Relaxed structures from a DFT study of these cases:
- a Ga vacancy with added H near the interface of Al2O3 on GaN(0001)
- a Ga vacancy near the interface of Al2O3 on GaN(0001)

They can include metastable forms and reference structures, such as a clean host or a free molecule. Learned potentials proposed many of the starting structures, and made any amorphous part.

A periodic cell (Al52Ga74H5N75O79, charge -2), relaxed in r2SCAN:
285
Lattice="11.4785 0 0 -0.4415 11.47 0 -0.3313 -0.3754 23.6772" pbc="T T T"
N 7.864 5.499 0.031
N 0.793 10.091 0.021
N 8.742 2.459 0.1
N 2.528 4.008 0.077
N 10.956 4.789 0.109
N 6.963 8.555 0.139
N 6.54 0.175 0.221
N 0.338 1.692 0.176
N 4.752 6.266 0.161
N 1.688 7.064 0.238
N 3.908 9.368 0.182
N 10.047 7.834 0.277
N 9.154 10.89 0.271
Ga 5.161 1.485 0.677
Ga 2.159 2.196 0.703
Ga 7.359 3.74 0.679
Ga 2.544 10.629 0.743
Ga 8.301 0.735 0.849
Ga 10.477 3.014 0.767
Ga 4.314 4.472 0.756
Ga 1.224 5.246 0.801
Ga 9.581 6.006 0.802
Ga 6.558 6.752 0.775
Ga 3.484 7.574 0.816
Ga 0.344 8.359 0.827
Ga 5.672 9.831 0.828
Ga 10.966 11.341 0.791
Ga 8.686 9.083 0.88
N 5.188 1.446 2.656
N 2.117 2.207 2.659
N 10.502 2.98 2.708
N 7.397 3.732 2.669
N 4.31 4.493 2.709
N 1.229 5.266 2.732
N 9.614 6.017 2.741
N 6.533 6.79 2.725
N 3.442 7.566 2.742
N 0.355 8.333 2.748
N 2.541 10.626 2.696
N 10.953 11.381 2.72
N 8.287 0.698 2.765
N 8.722 9.093 2.789
N 5.652 9.859 2.755
Ga 3.432 0.94 3.344
Ga 5.643 3.218 3.341
Ga 6.511 0.189 3.376
Ga 0.355 1.703 3.359
Ga 8.732 2.487 3.379
Ga 2.548 3.981 3.369
Ga 10.944 4.755 3.398
Ga 7.846 5.503 3.369
Ga 4.764 6.278 3.366
Ga 1.674 7.049 3.397
Ga 10.06 7.808 3.394
Ga 6.961 8.573 3.413
Ga 3.87 9.36 3.373
Ga 0.789 10.115 3.406
Ga 9.18 10.887 3.398
N 6.517 0.184 5.316
N 3.425 0.938 5.29
N 0.354 1.709 5.289
N 8.745 2.471 5.324
N 5.646 3.223 5.293
N 2.543 3.987 5.316
N 10.945 4.759 5.339
N 7.852 5.517 5.31
N 4.763 6.291 5.31
N 1.675 7.043 5.318
N 10.055 7.814 5.316
N 6.963 8.589 5.345
N 3.867 9.358 5.312
N 0.777 10.109 5.324
N 9.176 10.88 5.319
Ga 4.315 4.5 5.935
Ga 11.387 -0.076 6.032
Ga 8.3 0.675 5.981
Ga 5.183 1.444 5.959
Ga 2.099 2.201 5.979
Ga 10.521 2.964 5.996
Ga 7.413 3.737 5.961
Ga 1.228 5.276 6.006
Ga 9.619 6.042 5.986
Ga 6.534 6.797 5.959
Ga 3.425 7.569 5.958
Ga 0.344 8.327 6.038
Ga 8.756 9.099 5.981
Ga 5.631 9.87 5.969
Ga 2.523 10.625 5.951
N 11.329 0.011 7.883
N 8.268 0.67 7.92
N 5.16 1.445 7.901
N 2.102 2.2 7.931
N 10.515 2.993 7.944
N 7.407 3.735 7.903
N 4.318 4.507 7.875
N 9.585 6.029 7.923
N 6.537 6.814 7.897
N 3.431 7.567 7.9
N 0.334 8.202 7.889
N 8.761 9.097 7.919
N 5.621 9.877 7.911
N 2.588 10.644 7.888
N 1.237 5.239 7.965
H 1.65 10.364 8.218
Ga 8.749 2.445 8.53
Ga 5.635 3.226 8.507
Ga 2.568 3.969 8.547
Ga 4.765 6.3 8.491
Ga 6.992 8.623 8.512
Ga 6.509 0.201 8.557
Ga 3.403 0.938 8.603
Ga 0.339 1.638 8.612
Ga 10.906 4.776 8.569
Ga 7.845 5.528 8.555
Ga 1.645 7.092 8.568
Ga 10.124 7.83 8.57
Ga 3.853 9.344 8.557
Ga 9.266 10.886 8.561
N 5.637 3.253 10.436
N 4.785 6.32 10.416
N 7 8.663 10.449
N 6.491 0.248 10.509
N 8.742 2.456 10.476
N 2.605 3.967 10.515
N 7.815 5.531 10.521
N 10.076 7.753 10.541
N 3.868 9.374 10.492
N 9.223 10.893 10.523
N 3.406 0.923 10.555
N 0.352 1.646 10.627
N 10.879 4.749 10.555
N 1.706 7.017 10.567
N 0.831 10.006 10.721
Ga 7.4 3.718 11.046
Ga 1.227 5.219 10.993
Ga 5.642 9.918 11.049
Ga 10.485 2.926 11.118
Ga 4.377 4.556 11.062
Ga 6.518 6.871 11.06
Ga 3.48 7.587 11.083
Ga 8.799 9.116 11.071
Ga 8.298 0.663 11.161
Ga 5.149 1.516 11.17
Ga 2.118 2.204 11.207
Ga 0.364 8.281 11.211
Ga 2.507 10.596 11.215
Ga 9.545 6.032 11.251
Ga -0.465 11.24 11.252
H 8.299 0.654 12.7
O 1.1 5.037 12.839
O 6.589 7.372 12.837
O 7.325 3.39 12.885
O 4.764 4.777 12.917
O 3.883 7.497 12.895
O 9.068 8.983 12.924
O 5.367 9.973 12.879
O 4.824 1.941 12.951
O 1.839 2.468 13.068
O 10.395 3.009 13.081
O 9.026 6.131 13.13
O 2.588 10.889 13.146
O 0.201 7.871 13.204
O -0.303 10.787 13.163
Al 8.153 7.679 13.647
Al 5.611 3.322 13.733
Al 0.503 3.599 13.777
Al 5.303 8.356 13.794
Al 8.739 2.897 13.871
Al 4.01 6.055 13.921
Al 0.82 6.394 13.924
Al 4.203 10.862 13.921
Al 10.58 9.241 14.027
Al 1.131 11.178 14.299
Al 2.819 2.443 14.561
O 8.646 1.332 14.762
O -0.311 5.255 14.823
O 2.408 6.208 14.771
Al 9.323 5.731 14.895
O 6.965 8.604 14.861
O 5.511 0.458 15.018
O 4.104 3.634 15.009
O 4.264 9.397 14.972
O 5.077 6.833 15.068
O 9.611 7.606 15.115
O 0.42 0.825 15.188
O 6.627 2.977 15.239
O 8.973 4.006 15.189
O 9.446 10.234 15.244
Al 10.152 0.494 15.346
O 3.005 0.823 15.3
O 0.74 9.681 15.257
O 1.325 3.199 15.384
Al 7.005 1.17 15.582
O 7.52 5.922 15.676
Al 7.957 9.628 15.944
Al 6.495 7.305 16.121
Al 7.461 4.208 16.297
Al 4.471 0.852 16.497
Al 2.402 6.482 16.517
Al 0.613 1.968 16.638
Al -0.175 5.028 16.612
O 7.229 11.078 16.552
Al 4.352 3.977 16.734
Al 4.059 9.149 16.655
O 10.314 1.398 16.855
O 2.565 8.212 16.862
Al 0.985 9.152 16.897
O 9.727 5.815 16.985
O 0.751 6.418 16.968
Al 9.617 7.602 17.003
O 7.967 8.27 17.101
O 6.133 1.435 17.206
O 3.82 2.392 17.308
O 5.319 8.048 17.348
O 5.926 4.523 17.39
O 3.247 5.231 17.43
O 10.786 8.877 17.44
O -0.071 3.525 17.521
O 3.963 10.748 17.454
O 8.497 3.805 17.784
Al 9.568 2.451 18.021
Al 7.138 0.363 18.067
O 1.488 1.408 18.139
O 1.563 9.877 18.489
Al 9.063 5.353 18.698
O 8.482 1.183 18.756
Al 3.307 2.335 18.99
O 9.7 7.229 19.023
Al 5.067 7.676 19.061
Al 10.259 9.279 19.118
Al 1.518 -0.009 19.219
Al 5.896 4.641 19.212
O 5.897 10.791 19.245
O 2.126 3.688 19.341
O 8.672 10.115 19.341
Al 4.08 10.655 19.347
O -0.639 11.005 19.313
Al 0.302 3.454 19.389
Al 2.927 5.325 19.371
O 4.65 6.014 19.438
O 3.745 8.813 19.421
O 10.552 2.184 19.517
O 10.703 4.95 19.472
O 1.683 6.648 19.481
O 3.394 0.612 19.599
Al 9.849 0.488 19.669
O 4.809 3.278 19.689
O 7.539 5.21 19.711
Al 1.943 8.451 19.651
Al -0.188 6.663 19.81
O 6.495 8.089 19.932
Al 7.104 9.683 19.855
O 0.121 8.504 20.079
O 1.574 -0.269 21.137
O 6.73 2.087 21.339
O 0.538 3.612 21.312
O 3.045 5.132 21.303
O 3.975 10.625 21.318
O 9.31 0.622 21.403
O 3.396 2.288 21.543
O 5.809 4.776 21.53
O 2.042 8.664 21.468
Al 5.241 2.943 21.567
O 8.962 3.856 21.576
O 10.793 6.322 21.556
O 7.233 9.759 21.624
Al 3.164 0.46 21.678
Al 7.606 5.133 21.658
O 8.022 6.923 21.719
O 4.826 7.646 21.737
O 10.018 9.263 21.722
Al 0.473 9.596 21.759
Al 8.347 2.132 21.893
Al 2.232 3.644 21.875
Al 10.609 4.52 21.905
Al 6.63 8.069 21.886
Al 4.477 5.898 21.979
Al 3.666 9.01 22.012
Al 9.631 7.525 22.133
Al 8.756 10.475 22.136
H -0.012 1.3 22.832
H 6.242 -0.229 22.877
H 1.353 6.712 22.895
N 3.094 0.513 23.643
N 5.26 2.868 23.642

A periodic cell (Al52Ga74H5N75O79, charge -1, net moment 1 μB), relaxed in r2SCAN:
285
Lattice="11.4785 0 0 -0.4415 11.47 0 -0.3313 -0.3754 23.6772" pbc="T T T"
N 7.863 5.502 0.035
N 0.793 10.093 0.026
N 8.741 2.462 0.102
N 2.527 4.013 0.078
N 10.955 4.792 0.114
N 6.964 8.557 0.143
N 6.54 0.178 0.221
N 0.336 1.695 0.177
N 4.75 6.269 0.163
N 1.685 7.067 0.244
N 3.907 9.37 0.184
N 10.046 7.837 0.283
N 9.153 10.892 0.275
Ga 5.162 1.489 0.67
Ga 2.158 2.201 0.695
Ga 7.357 3.743 0.675
Ga 2.545 10.633 0.737
Ga 8.3 0.738 0.846
Ga 10.475 3.016 0.763
Ga 4.313 4.474 0.752
Ga 1.223 5.249 0.8
Ga 9.579 6.008 0.801
Ga 6.557 6.755 0.772
Ga 3.483 7.577 0.814
Ga 0.343 8.363 0.827
Ga 5.672 9.834 0.822
Ga 10.965 11.344 0.788
Ga 8.685 9.086 0.88
N 5.19 1.451 2.653
N 2.114 2.214 2.656
N 10.501 2.982 2.709
N 7.398 3.736 2.67
N 4.309 4.497 2.71
N 1.228 5.272 2.738
N 9.614 6.021 2.748
N 6.532 6.794 2.728
N 3.438 7.567 2.747
N 2.542 10.631 2.696
N 10.953 11.385 2.723
N 8.287 0.7 2.767
N 0.355 8.338 2.758
N 8.723 9.095 2.797
N 5.653 9.863 2.754
Ga 3.434 0.95 3.33
Ga 5.643 3.222 3.336
Ga 6.51 0.193 3.37
Ga 0.355 1.708 3.352
Ga 8.73 2.49 3.373
Ga 2.549 3.984 3.361
Ga 10.943 4.755 3.39
Ga 7.842 5.505 3.363
Ga 4.764 6.28 3.361
Ga 1.673 7.052 3.393
Ga 10.059 7.81 3.389
Ga 6.958 8.576 3.408
Ga 3.872 9.363 3.361
Ga 0.793 10.124 3.392
Ga 9.179 10.891 3.393
N 6.516 0.187 5.315
N 3.426 0.955 5.278
N 0.355 1.712 5.289
N 8.745 2.473 5.323
N 5.646 3.23 5.292
N 2.542 3.995 5.316
N 10.944 4.757 5.338
N 7.851 5.522 5.311
N 4.759 6.297 5.311
N 1.663 7.053 5.337
N 10.065 7.814 5.332
N 6.966 8.592 5.345
N 3.869 9.358 5.304
N 0.782 10.119 5.328
N 9.179 10.882 5.322
Ga 4.316 4.505 5.931
Ga 2.536 10.642 5.933
Ga 11.385 -0.064 6.016
Ga 8.295 0.679 5.972
Ga 5.183 1.451 5.954
Ga 2.101 2.207 5.973
Ga 10.518 2.963 5.99
Ga 7.412 3.739 5.956
Ga 1.225 5.27 5.993
Ga 9.615 6.032 5.971
Ga 6.533 6.801 5.955
Ga 3.43 7.576 5.954
Ga 0.346 8.345 5.973
Ga 8.75 9.103 5.976
Ga 5.63 9.875 5.964
N 2.742 10.703 7.831
N 11.342 -0.017 7.88
N 8.278 0.668 7.916
N 5.175 1.464 7.898
N 2.098 2.218 7.928
N 10.523 2.977 7.942
N 7.419 3.743 7.901
N 4.314 4.518 7.873
N 9.61 6.033 7.918
N 6.544 6.817 7.896
N 3.427 7.574 7.902
N 0.334 8.266 7.919
N 8.766 9.093 7.921
N 5.633 9.879 7.909
N 1.22 5.277 7.961
H 0.517 9.208 8.29
Ga 8.75 2.445 8.534
Ga 5.64 3.242 8.507
Ga 2.566 3.984 8.547
Ga 4.773 6.303 8.494
Ga 6.988 8.622 8.52
Ga 6.509 0.207 8.558
Ga 3.406 0.963 8.609
Ga 0.353 1.625 8.617
Ga 10.906 4.755 8.583
Ga 7.849 5.529 8.558
Ga 1.689 7.063 8.603
Ga 10.05 7.797 8.605
Ga 3.862 9.346 8.571
Ga 9.252 10.887 8.569
N 5.637 3.255 10.433
N 4.786 6.321 10.415
N 6.491 0.248 10.506
N 8.744 2.452 10.475
N 2.603 3.97 10.511
N 7.819 5.53 10.519
N 10.076 7.746 10.549
N 7.001 8.662 10.451
N 3.869 9.37 10.495
N 9.224 10.887 10.521
N 3.403 0.924 10.552
N 0.354 1.634 10.623
N 10.879 4.74 10.559
N 1.705 7.014 10.572
N 0.825 9.977 10.684
Ga 7.4 3.715 11.048
Ga 1.226 5.21 11.009
Ga 10.486 2.913 11.128
Ga 4.379 4.556 11.067
Ga 6.519 6.868 11.068
Ga 3.489 7.587 11.097
Ga 8.792 9.116 11.088
Ga 5.643 9.92 11.058
Ga 8.296 0.661 11.166
Ga 5.148 1.517 11.171
Ga 2.119 2.203 11.211
Ga 2.502 10.593 11.2
Ga 9.542 6.019 11.272
Ga 0.362 8.265 11.258
Ga -0.463 11.228 11.251
H 8.306 0.638 12.703
O 1.101 5.035 12.845
O 6.593 7.372 12.839
O 4.815 1.948 12.945
O 7.325 3.386 12.881
O 4.769 4.78 12.914
O 3.883 7.495 12.9
O 9.074 8.972 12.927
O 5.364 9.974 12.881
O 1.837 2.468 13.063
O 10.394 3.006 13.08
O 9.031 6.126 13.135
O -0.286 10.761 13.14
O 2.582 10.877 13.125
O 0.208 7.857 13.201
Al 5.609 3.321 13.736
Al 8.154 7.675 13.661
Al 0.501 3.595 13.787
Al 5.305 8.358 13.804
Al 8.735 2.897 13.877
Al 4.016 6.052 13.929
Al 0.826 6.384 13.942
Al 4.193 10.864 13.923
Al 10.58 9.234 14.049
Al 1.132 11.171 14.297
Al 2.823 2.436 14.555
O 8.644 1.33 14.757
O -0.307 5.241 14.828
O 2.414 6.203 14.775
Al 9.328 5.729 14.909
O 6.966 8.606 14.862
O 5.512 0.461 15.012
O 4.105 3.634 15.002
O 4.259 9.4 14.972
O 5.082 6.837 15.069
O 9.623 7.61 15.113
O 0.413 0.816 15.178
O 6.63 2.977 15.234
O 8.974 4.005 15.19
O 0.729 9.668 15.249
O 9.443 10.237 15.237
O 3.009 0.805 15.278
Al 10.145 0.497 15.354
O 1.332 3.185 15.381
Al 7.005 1.169 15.583
O 7.524 5.926 15.667
Al 7.956 9.631 15.948
Al 6.498 7.306 16.128
Al 7.459 4.21 16.296
Al 4.474 0.849 16.495
Al 2.405 6.487 16.522
Al 0.613 1.966 16.637
Al -0.171 5.033 16.622
O 7.233 11.083 16.554
Al 4.349 3.977 16.731
Al 4.061 9.152 16.659
O 10.315 1.405 16.854
O 0.746 6.437 16.95
O 2.567 8.217 16.859
Al 0.982 9.147 16.896
O 9.726 5.816 16.977
Al 9.62 7.603 17.011
O 7.968 8.268 17.098
O 6.133 1.437 17.203
O 3.816 2.388 17.296
O 5.924 4.527 17.382
O 3.242 5.228 17.429
O 5.32 8.05 17.35
O 10.781 8.886 17.439
O -0.061 3.528 17.52
O 3.963 10.751 17.455
O 8.496 3.81 17.783
Al 9.567 2.455 18.023
Al 7.138 0.368 18.07
O 1.494 1.404 18.131
O 1.561 9.875 18.487
Al 9.06 5.355 18.698
O 8.482 1.187 18.758
Al 3.302 2.334 18.98
O 9.699 7.228 19.015
Al 5.067 7.679 19.064
Al 10.261 9.29 19.117
Al 1.519 -0.009 19.217
Al 5.893 4.643 19.206
O 5.897 10.796 19.247
O 2.125 3.686 19.345
O 8.673 10.119 19.346
Al 4.08 10.658 19.35
O -0.639 11.011 19.314
Al 0.302 3.459 19.391
Al 2.926 5.325 19.374
O 4.648 6.016 19.436
O 3.744 8.815 19.424
O 10.553 2.188 19.517
O 10.702 4.954 19.468
O 1.679 6.649 19.475
O 3.393 0.614 19.601
Al 9.85 0.494 19.672
O 4.805 3.28 19.682
O 7.536 5.212 19.71
Al 1.941 8.452 19.651
Al -0.191 6.666 19.812
O 6.495 8.094 19.936
Al 7.104 9.688 19.858
O 0.117 8.507 20.08
O 1.574 -0.268 21.139
O 6.728 2.089 21.341
O 0.535 3.616 21.315
O 3.043 5.137 21.304
O 3.975 10.628 21.321
O 9.312 0.626 21.407
O 3.399 2.292 21.549
O 5.807 4.777 21.534
O 2.039 8.662 21.47
Al 5.238 2.946 21.561
O 8.96 3.859 21.579
O 10.79 6.324 21.558
O 7.233 9.762 21.629
Al 3.164 0.463 21.674
Al 7.603 5.135 21.653
O 8.021 6.925 21.723
O 4.827 7.648 21.741
O 10.019 9.265 21.73
Al 0.471 9.597 21.759
Al 8.345 2.134 21.892
Al 2.232 3.647 21.871
Al 10.607 4.523 21.908
Al 6.63 8.071 21.886
Al 4.477 5.901 21.979
Al 3.664 9.011 22.009
Al 9.63 7.528 22.136
Al 8.756 10.478 22.138
H -0.016 1.301 22.833
H 6.244 -0.226 22.877
H 1.349 6.717 22.901
N 3.094 0.517 23.644
N 5.26 2.872 23.644

A periodic cell (Al52Ga74H5N75O79, charge -1, net moment 1 μB), relaxed in r2SCAN:
285
Lattice="11.4785 0 0 -0.4415 11.47 0 -0.3313 -0.3754 23.6772" pbc="T T T"
N 7.862 5.501 0.035
N 0.793 10.092 0.027
N 8.741 2.462 0.102
N 2.526 4.011 0.078
N 10.954 4.791 0.114
N 6.962 8.557 0.144
N 6.539 0.177 0.223
N 0.337 1.694 0.179
N 4.75 6.268 0.164
N 1.686 7.066 0.244
N 3.906 9.369 0.185
N 10.046 7.836 0.283
N 9.153 10.892 0.275
Ga 5.161 1.488 0.672
Ga 2.159 2.199 0.698
Ga 7.356 3.742 0.675
Ga 2.545 10.632 0.74
Ga 8.3 0.737 0.846
Ga 10.475 3.015 0.765
Ga 4.313 4.473 0.753
Ga 1.223 5.247 0.8
Ga 9.578 6.007 0.801
Ga 6.556 6.754 0.773
Ga 3.483 7.577 0.815
Ga 0.343 8.362 0.827
Ga 5.671 9.833 0.824
Ga 10.965 11.344 0.789
Ga 8.684 9.086 0.879
N 5.188 1.45 2.657
N 2.115 2.211 2.66
N 10.502 2.982 2.71
N 7.397 3.735 2.671
N 4.309 4.496 2.711
N 1.228 5.27 2.737
N 9.613 6.02 2.746
N 6.531 6.793 2.729
N 3.439 7.568 2.748
N 2.542 10.63 2.7
N 10.953 11.384 2.724
N 8.287 0.7 2.767
N 0.354 8.337 2.757
N 8.721 9.095 2.794
N 5.651 9.862 2.756
Ga 3.433 0.946 3.337
Ga 5.642 3.221 3.336
Ga 6.51 0.192 3.371
Ga 0.354 1.707 3.354
Ga 8.73 2.489 3.374
Ga 2.548 3.983 3.363
Ga 10.943 4.755 3.392
Ga 7.843 5.504 3.364
Ga 4.764 6.279 3.362
Ga 1.674 7.051 3.39
Ga 10.056 7.809 3.385
Ga 6.958 8.575 3.408
Ga 3.871 9.363 3.368
Ga 0.792 10.123 3.394
Ga 9.178 10.89 3.393
N 6.517 0.187 5.314
N 3.426 0.947 5.289
N 0.354 1.71 5.291
N 8.745 2.473 5.324
N 5.645 3.229 5.293
N 2.542 3.993 5.317
N 10.944 4.759 5.34
N 7.851 5.521 5.312
N 4.759 6.296 5.312
N 1.667 7.051 5.33
N 10.058 7.815 5.325
N 6.964 8.591 5.346
N 3.867 9.362 5.314
N 0.781 10.119 5.329
N 9.175 10.881 5.32
Ga 4.315 4.504 5.932
Ga 2.537 10.638 5.944
Ga 11.379 -0.067 6.019
Ga 8.296 0.679 5.974
Ga 5.186 1.451 5.953
Ga 2.1 2.206 5.974
Ga 10.518 2.964 5.99
Ga 7.413 3.739 5.957
Ga 1.226 5.272 5.995
Ga 9.615 6.035 5.974
Ga 6.532 6.8 5.956
Ga 3.43 7.575 5.955
Ga 0.344 8.347 5.966
Ga 8.748 9.102 5.977
Ga 5.633 9.875 5.964
N 11.338 -0.022 7.881
N 8.274 0.668 7.917
N 5.168 1.453 7.897
N 2.099 2.208 7.929
N 10.522 2.977 7.942
N 7.414 3.74 7.902
N 4.315 4.514 7.874
N 9.6 6.028 7.921
N 6.541 6.817 7.897
N 3.431 7.576 7.903
N 0.301 8.122 7.872
N 8.757 9.095 7.921
N 5.622 9.883 7.908
N 2.595 10.656 7.884
N 1.225 5.264 7.963
H 1.655 10.42 8.229
Ga 8.749 2.443 8.534
Ga 5.638 3.233 8.507
Ga 2.57 3.974 8.548
Ga 4.772 6.301 8.494
Ga 6.98 8.626 8.518
Ga 6.511 0.206 8.56
Ga 3.417 0.954 8.6
Ga 0.347 1.623 8.615
Ga 10.905 4.758 8.582
Ga 7.841 5.527 8.56
Ga 1.7 7.062 8.613
Ga 10.044 7.81 8.611
Ga 3.862 9.356 8.561
Ga 9.252 10.886 8.566
N 5.635 3.25 10.433
N 4.785 6.319 10.416
N 6.489 0.248 10.509
N 3.404 0.917 10.548
N 8.743 2.451 10.475
N 2.604 3.965 10.511
N 7.816 5.527 10.521
N 6.997 8.662 10.45
N 3.868 9.37 10.491
N 9.22 10.886 10.521
N 0.352 1.63 10.621
N 10.879 4.74 10.56
N 1.708 7.01 10.577
N 10.069 7.745 10.553
N 0.826 9.974 10.694
Ga 7.398 3.712 11.048
Ga 1.227 5.205 11.009
Ga 10.485 2.913 11.128
Ga 4.378 4.553 11.067
Ga 6.518 6.867 11.069
Ga 3.491 7.587 11.096
Ga 8.787 9.116 11.09
Ga 5.641 9.92 11.058
Ga 8.295 0.661 11.167
Ga 5.145 1.515 11.174
Ga 2.118 2.197 11.206
Ga 2.509 10.588 11.208
Ga -0.47 11.227 11.248
Ga 9.54 6.017 11.272
Ga 0.357 8.258 11.251
H 8.304 0.636 12.704
O 1.104 5.029 12.845
O 6.593 7.373 12.839
O 4.803 1.95 12.948
O 7.322 3.38 12.881
O 4.771 4.781 12.913
O 3.885 7.498 12.899
O 9.072 8.973 12.929
O 5.361 9.976 12.881
O 1.837 2.459 13.056
O 10.395 3.003 13.08
O 9.03 6.125 13.136
O -0.283 10.758 13.136
O 2.582 10.871 13.125
O 0.206 7.852 13.196
Al 5.609 3.321 13.738
Al 8.153 7.673 13.661
Al 0.505 3.588 13.785
Al 5.306 8.361 13.804
Al 8.735 2.896 13.877
Al 4.018 6.054 13.927
Al 0.827 6.38 13.94
Al 4.192 10.866 13.927
Al 10.58 9.229 14.047
Al 1.133 11.165 14.297
Al 2.834 2.427 14.542
O 8.647 1.329 14.757
O -0.304 5.239 14.829
O 2.416 6.202 14.772
Al 9.33 5.728 14.908
O 6.966 8.607 14.861
O 5.518 0.462 15.011
O 4.108 3.63 15.001
O 4.262 9.401 14.974
O 5.082 6.838 15.07
O 9.624 7.609 15.113
O 0.418 0.809 15.182
O 6.633 2.976 15.233
O 8.973 4.005 15.189
O 0.73 9.66 15.246
O 9.445 10.237 15.236
O 3.018 0.797 15.272
Al 10.149 0.497 15.355
O 1.342 3.176 15.374
Al 7.01 1.169 15.583
O 7.525 5.927 15.668
Al 7.959 9.632 15.947
Al 6.499 7.307 16.128
Al 7.459 4.21 16.295
Al 4.479 0.848 16.495
Al 2.409 6.489 16.518
Al 0.62 1.97 16.634
Al -0.168 5.042 16.623
O 7.236 11.082 16.554
Al 4.347 3.975 16.73
Al 4.064 9.153 16.661
O 10.319 1.416 16.849
O 0.747 6.452 16.94
O 2.573 8.217 16.858
Al 0.982 9.137 16.894
O 9.728 5.817 16.977
Al 9.62 7.604 17.011
O 7.968 8.269 17.097
O 6.136 1.437 17.204
O 3.817 2.386 17.295
O 5.923 4.525 17.381
O 3.238 5.226 17.427
O 5.322 8.05 17.351
O 10.779 8.888 17.438
O -0.045 3.536 17.517
O 3.967 10.752 17.456
O 8.497 3.811 17.782
Al 9.564 2.454 18.023
Al 7.138 0.366 18.07
O 1.498 1.405 18.132
O 1.56 9.872 18.484
Al 9.06 5.356 18.698
O 8.484 1.185 18.756
Al 3.299 2.331 18.977
O 9.699 7.228 19.015
Al 5.068 7.678 19.065
Al 10.262 9.291 19.117
Al 1.522 -0.012 19.215
Al 5.892 4.641 19.205
O 5.899 10.795 19.248
O 2.127 3.685 19.347
O 8.674 10.119 19.349
O -0.637 11.013 19.311
Al 0.303 3.46 19.388
Al 2.926 5.325 19.374
O 4.647 6.014 19.434
O 3.744 8.815 19.424
Al 4.082 10.657 19.352
O 10.554 2.19 19.513
O 10.702 4.955 19.466
O 1.678 6.647 19.473
O 3.394 0.612 19.602
Al 9.852 0.495 19.673
O 4.805 3.278 19.681
O 7.535 5.211 19.709
Al 1.941 8.451 19.651
Al -0.192 6.666 19.813
O 6.495 8.093 19.936
Al 7.105 9.687 19.86
O 0.117 8.507 20.08
O 1.575 -0.271 21.138
O 6.728 2.088 21.341
O 0.535 3.616 21.314
O 3.042 5.136 21.305
O 3.975 10.626 21.322
O 9.313 0.627 21.407
O 5.806 4.776 21.533
O 2.039 8.66 21.47
O 3.399 2.29 21.55
Al 5.237 2.944 21.56
O 8.96 3.859 21.578
O 10.79 6.323 21.558
O 7.234 9.761 21.63
Al 3.164 0.462 21.676
Al 7.602 5.134 21.653
O 8.021 6.924 21.723
O 4.826 7.646 21.741
O 10.02 9.265 21.731
Al 0.472 9.596 21.76
Al 8.345 2.134 21.893
Al 2.232 3.646 21.871
Al 10.607 4.522 21.908
Al 6.629 8.07 21.886
Al 4.476 5.899 21.98
Al 3.664 9.009 22.01
Al 9.63 7.527 22.137
Al 8.757 10.478 22.137
H -0.015 1.301 22.835
H 6.242 -0.227 22.879
H 1.351 6.715 22.901
N 3.093 0.515 23.646
N 5.26 2.87 23.645
